DFT results

[LAK on r2SCAN geometries] In-Ga-Zn oxide (amorphous, 1:2:1 metal atomic ratio), O atom (neighbours Ga at 1.88 Å (which has 5 O), Zn at 1.89 Å (3 O), Zn at 2.11 Å (4 O), In at 2.36 Å (6 O); 2.41 Å from the defect) at an O vacancy holding one H (charge +1; as H on metal; the missing O was bonded to 1 Ga and 3 Zn; nearest metals Zn at 1.7 Å, Zn at 1.9 Å, Zn at 2.1 Å, Ga at 2.7 Å and In at 3.5 Å) (remark: such values missed their lab check; a learned potential made the glass; the sign means little, as η is near 1): ¹⁷O C_Q = 2.91 MHz, ηQ = 0.85
[r2SCAN-D4//PBE0-D3(BJ)] the gas-phase reaction Mg(OMe)2 → Mg(OMe) + OMe (remark: not checked against measurements): DH_298 (bond dissociation enthalpy) = 361.1 kJ mol⁻¹
[HSE06 on r2SCAN geometries] low-density a-InGaZnO₄ (ρ = 5.53 g/cm³), Zn atom (bonded to 4 O; 3.97 Å from the defect) at an O vacancy (charge +2; the missing O was bonded to 1 In, 1 Ga and 2 Zn; nearest metals Ga at 2.4 Å, In at 2.5 Å, Zn at 2.5 Å, Zn at 2.8 Å and Ga at 3.2 Å) (remark: such values missed their lab check; a learned potential made the glass; the sign means little, as η is near 1): nuclear quadrupole coupling constant C_Q of ⁶⁷Zn = 16.4 MHz
[r2SCAN+rVV10] shorted FeCAP made of (001)-oriented Pca21 Hf₀.₅Zr₀.₅O₂ and (111)-oriented, titanium-terminated TiC electrodes, abrupt monodomain MFM stack, ordered alloy of 8 cation layers, rs-TiC strained to the ferroelectric's lattice, P with respect to cubic fluorite (remark: not checked against measurements; the film became distorted at an interface): zero-field surface-normal polarization of the local structure at mid-thickness (cubic fluorite taken as P = 0) = 50.2 μC/cm², D at the film center = 49.5 μC/cm², mid-film strain along the film normal, referenced to bulk with identical in-plane lattice constants = 0.2 %, average out-of-plane polar displacement of cations relative to anions in the bulk = 0.29 angstrom
[RPBE//rev-vdW-DF2] step in which adsorbed CH₃CH₂OH and adsorbed O react to give adsorbed CH₃CH₂O and adsorbed OH on W(110) (remark: a lower minimum lies just before the saddle): ETS − EIS, with the reactants adsorbed separately as the initial state = 0.47 eV
[r2SCAN ΔSCF on r2SCAN+rVV10 geometries] α-quartz SiO2(10-10) with 7.6 vicinal silanols per nm², Hf atom (in Cl3Hf; bonded to 3 Cl, and to 3 O of the surface) of the adsorbed product of the step O-H* + HfCl4 → O-HfCl3* + HCl, coverage 0.76 per nm² (remark: its lab check passed, but had no case like this; its calibration, in a metal, may not carry over; the product may have lower forms; less sure for a transition metal in a compound): Hf 4f7/2 XPS peak position on a binding-energy scale zeroed at the adsorbate-free surface's vacuum level and calibrated with one measured line = 23.23 eV
[DD-PBE0 on HSE06 geometries] Si, N_Si-Zn_Si associate, charge 0, spin 1/2, about Cs symmetry, nucleus: Si with 4 Si at 2.36 to 2.38 Å, 3.86 Å from the atom with the most spin, mean of 2 alike: integrated spin magnetization in the atom's Voronoi volume = 0.029 electrons
[RPBE on rescaled r2SCAN geometries] hexagonal Ru [P6₃/mmc], N_i–N_i defect pair, separated by 3.54 Å, 1 host atom adjacent to both, 6 Ru around each N, 96-site supercell (remark: not checked against measurements): binding energy Eb (positive values indicate an attractive interaction) = -0.109 eV
[HSE06 on r2SCAN geometries] am-Ga₂O₃, metal with the most spin at an O vacancy holding one H (charge 0; with one electron trapped on metals) (remark: not checked against measurements; a learned potential made the glass; this method's Ga and In couplings were 30 to 70% too small in two measured radicals; the isotropic part lacks core polarization; such forms are almost never the stable ones; some sites may ionize in a larger cell): isotropic ⁶⁹Ga hyperfine coupling (mean over 23 sites where that is Ga) = 2647 MHz, isotropic ⁶⁹Ga hyperfine coupling (lowest of 23 sites where that is Ga) = 1015 MHz, isotropic ⁶⁹Ga hyperfine coupling (highest of 23 sites where that is Ga) = 4727 MHz, scatter (1σ) of the isotropic ⁶⁹Ga hyperfine coupling (over 23 sites where that is Ga) = 1137 MHz, isotropic ⁶⁹Ga hyperfine coupling (mean over the 11 sites where it's bonded to 3 O) = 2558 MHz, isotropic ⁶⁹Ga hyperfine coupling (mean over the 5 sites where it's bonded to 3 O and 1 H) = 2902 MHz
[r2SCAN] indium zinc oxide (amorphous, 1 In per 1 Zn), In atom (neighbours O at 2.15, 2.16, 2.20, 2.25, 2.25 and 2.27 Å; nearest metal Zn at 3.02 Å; 3.97 Å from the defect) at interstitial H (charge 0; as H on metal; nearest metals Zn at 1.6 Å, Zn at 1.9 Å, In at 2.4 Å, Zn at 3.1 Å and Zn at 3.2 Å) (remark: a learned potential made the glass; the structure isn't a minimum in HSE06; this method's Ga and In couplings were 30 to 70% too small in two measured radicals; the isotropic part lacks core polarization; this form is never the stable one in HSE06): ¹¹⁵In isotropic hyperfine coupling constant = -41.4 MHz, A_min(¹¹⁵In) (hyperfine principal value of smallest magnitude) = -40.3 MHz, intermediate-magnitude principal value of the ¹¹⁵In hyperfine tensor = -41.6 MHz, ¹¹⁵In HFCC (largest-magnitude principal component) = -42.4 MHz
[HISS] baddeleyite-type HfO₂, V_Hf defect, μ_tot(q = -3) = 1 μB, μ_tot(q = -4) = 0 μB (remark: one charge is never the lowest (negative U); such values missed their lab check): vertical optical emission energy, conduction band to defect, charge -3 before capture = 2.31 eV, optical ionization energy (vertical) for electron detrapping from charge -4 = 5.64 eV
[r2SCAN+rVV10//rev-vdW-DF2] surface reaction Si₂Cl₆(ads) → 2 SiCl₃(ads) on the Si-terminated (210) face of TiSi (lattice parameters b < c < a) (remark: not checked against measurements): surface reaction energy ΔE, each adsorbate in its own cell = -2.06 eV
[r2SCAN] an extra Al atom in amorphous sp²-bonded BN, charge +3, mean over cells' lowest sites (remark: the glass is a bond-switching model): Bader charge of Al = 2.51 e, total magnetic moment = 0 μ_B
[r2SCAN] hydrogen interstitial defect in a-In-Zn-O, In/Zn = 5/1, N = 174 atoms, sample 6, EF − E_CBM = 0, with respect to ½H₂ (remark: a learned potential made the glass; the activation energy is too high, to judge by measurements): E_f + Em (lowest formation energy, long-range migration barrier), q = +1 = -0.43 eV
[r2SCAN] In-Ga-Zn oxide (amorphous, 2:2:1 metal atomic ratio), In atom (bonded to 5 O; 2.77 Å from the defect) at interstitial H (charge -1; as a hydroxyl; nearest metals In at 2.6 Å, In at 2.8 Å, In at 2.9 Å, Ga at 3.0 Å and In at 3.1 Å) (remark: such values missed their lab check, which had only other elements; a learned potential made the glass; the structure isn't a minimum in HSE06; metals trap two of the electrons, and in HSE06 such forms are almost never as stable as charge +1; includes a lasting rearrangement of the glass): ¹¹⁵In NMR quadrupolar coupling parameter C_Q = -337 MHz, ηQ = 0.20
[r2SCAN] In-Ga-Zn oxide (amorphous, 3:1:2 metal atomic ratio), 13 O atoms (those within 4 Å of the defect) at interstitial H (charge -1; as H on metal; nearest metals In at 1.8 Å, In at 2.1 Å, Zn at 2.6 Å, Ga at 3.1 Å and In at 3.2 Å) (remark: not checked against measurements; a learned potential made the glass; usually not the lowest form at this charge; without the cell's charged background, about 0.2 eV higher per unit of positive charge): average initial-state O 1s core-level binding energy shift relative to the same atoms in the defect-free structure = -0.01 eV
[HSE06 on r2SCAN+rVV10 geometries] layer-ordered wurtzite AlN with Sc on 33.3% of cation sites, filling one basal plane after the next adjacent one, no applied stress or strain, modeled with an Al₃₂Sc₁₆N₄₈ cell (remark: this method missed its lab check): calculated band gap (counting any defect levels) = 4.4 eV
[ωB97M-V//ωB97X-D3(BJ)] gas-phase dissociation Ru(acac)3⁻ → Ru(acac)2⁻ + acac, acac: acetylacetonato (remark: not checked against measurements): E_diss at 0 K = 3.90 eV
[r2SCAN+rVV10 on rescaled r2SCAN geometries] hexagonal TaN [P-62m], one Cl atom captured by the Ta monovacancy, lowest-energy Ta site, Cl coordinated by 1 Ta and 6 N, vacancy formation energy included, Cl referenced to Cl₂ gas and Ta to the pure element (remark: not checked against measurements): solution energy without ZPE correction = 6.07 eV, solution energy including r2SCAN zero-point energy = 6.10 eV
[binary-encounter-Bethe (BEB) theory on Hartree-Fock orbitals with an ωB97M-V threshold] gaseous Ti(NCO)(OMe)3, name: (isocyanato)trimethoxotitanium (remark: not checked against measurements; Hartree-Fock's electronic state may differ from DFT's): Maxwellian electron-impact ionization rate coefficient at Te = 2 eV = 2.7e-16 m³/s, Maxwellian electron-impact ionization rate coefficient at Te = 3 eV = 2.5e-15 m³/s, Maxwellian electron-impact ionization rate coefficient at Te = 5 eV = 1.8e-14 m³/s, Maxwellian electron-impact ionization rate coefficient at Te = 10 eV = 1.1e-13 m³/s
[r2SCAN+rVV10//rev-vdW-DF2] splitting of chemisorbed CF₃C(O)CC(CF₃)O into adsorbed CF₂C(O)CC(CF₃)O and a fluorine adatom on Al-terminated θ-CuAl₂(001) (remark: the same calculation in rev-vdW-DF2 missed its lab check): activation barrier relative to the adsorbed reactant = 0.02 eV
[harmonic transition-state theory on rev-vdW-DF2] reaction H₂* + Cl* → HCl* + H* on Co/Si-terminated CoSi₂(110) (remark: this method missed its lab check on barriers): base-10 logarithm of the per-site forward rate constant in s⁻¹ at 200 °C and unit coverages = 1.2, base-10 logarithm of the per-site forward rate constant in s⁻¹ at 300 °C and unit coverages = 3.2, base-10 logarithm of the per-site forward rate constant in s⁻¹ at 400 °C and unit coverages = 4.6, base-10 logarithm of the per-site reverse rate constant in s⁻¹ at 300 °C and unit coverages = 10.4
[r2SCAN-D4//ωB97X-D3(BJ)] gas-phase dissociative ionization e⁻ + InMe2(acac) → InMe2 + acac⁺ (rearranged) + 2 e⁻, acac: acetylacetonato (remark: not checked against measurements): thermodynamic threshold (T = 0 K) = 12.43 eV
[HSE06-D3(BJ)//r2SCAN+rVV10] a-WO₃ surface (4.1 OH nm⁻²) representing the native oxide of tungsten, reaction Ru(C6H6)(chd) → Ru(C6H6)* + chd (Ru(C6H6)(chd) = (benzene)(1,3-cyclohexadiene)ruthenium), 1.46 nm² surface unit cell (remark: not checked against measurements; its electronic state is in doubt; may be too low, as electrons probably enter the slab's coarsely sampled conduction band; one patch of a glass that a learned potential made): net reaction energy with reactants and products at infinite separation = 0.33 eV